We ran r2SCAN on Sc<sub>2</sub>Mo<sub>4</sub>Zn<sub>3</sub>C<sub>3</sub> in C2/c, no. 15 and found that its resistivity times mean free path along worst axis is 41.9 ×10⁻¹⁶ Ω m².

We ran r2SCAN on PtAuSb4 in P21/c and found that its resistivity times mean free path along worst axis is 20.6 ×10⁻¹⁶ Ω m².

We ran r2SCAN on Ba<sub>8</sub>SrIn<sub>2</sub> in Imm2, no. 44 and found that its resistivity times mean free path along worst axis is 171 ×10⁻¹⁶ Ω m² and its spin polarisation of current is 82 %.

We ran r2SCAN on Y<sub>3</sub>Ga<sub>2</sub>Ge<sub>3</sub> in I4cm, no. 108 and found that its resistivity times mean free path along worst axis is 33.3 ×10⁻¹⁶ Ω m².

When Y3CuAu3 in Imm2 is calculated with r2SCAN, the resistivity times mean free path along worst axis is 21.4 ×10⁻¹⁶ Ω m².

When V4W5Mo2 in C2/m is calculated with r2SCAN, the resistivity times mean free path along worst axis is 13.2 ×10⁻¹⁶ Ω m².

When V<sub>2</sub>CoAl in I4/mmm, no. 139 is calculated with r2SCAN, the resistivity times mean free path along worst axis is 28.7 ×10⁻¹⁶ Ω m² and the spin polarisation of current is 1 %.

We ran r2SCAN on Sr<sub>2</sub>ZnSbS<sub>5</sub> in Cmc2<sub>1</sub>, no. 36 and found that its resistivity times mean free path along worst axis is 51.8 ×10⁻¹⁶ Ω m².